BiRhF6 (space group R-3, no. 148), Ru-on-Rh substitution, sublattice concentration 1/4 by hybrid DFT (HSE06) (remark: doubtful: it relaxed to a cell whose proportions differ from the given one's by over 8%) => calculated widest gap near the Fermi level 2.527 eV, calculated gap between filled and empty levels 2.527 eV, net spin moment of the cell 1 μB, largest spin moment on one atom 0.746 μB
CdHgSSe (space group Pmn21, no. 31) by DFT (r2SCAN) => calculated widest gap near the Fermi level 0.377 eV, calculated gap between filled and empty levels 0.377 eV
Cu2SiS3 (space group Cmc21), V substituting for Si, 1 in 6 by DFT (PBEsol) (remark: doubtful) => calculated widest gap near the Fermi level 0.239 eV [experiment: undoped Cu2SiS3 (phase not stated): band gap 2.56 eV]
Pb5Sn3SSe7 (space group Pm, no. 6), neutral native Sn interstitial, 32 atoms/cell by hybrid DFT (HSE06) => calculated widest gap near the Fermi level 0.638 eV, calculated gap between filled and empty levels 0.000 eV